r2SCAN meta-GGA predicts that Cs4H2FBr (space group Pmmm) (remark: doubtful: the cell and its end members may not have kept one structure) has an enthalpy of mixing ΔH$_{mix}$ from the Pmmm end members Cs$_{4}$H$_{3}$Br and Cs$_{4}$F$_{3}$Br of -10.39 meV/atom.